Task: estimate the LDA result for tetragonal Si2C3 (I-4m2) (+1.2% [001] uniaxial strain).
Answer: theoretical minimum direct energy gap 1.611 eV